Computed values

orthorhombic CuGa$_{2}$TaN$_{4}$ (Pmn2$_{1}$) was studied in r²SCAN, where its mean atomic volume equals 12.0 A^3/atom.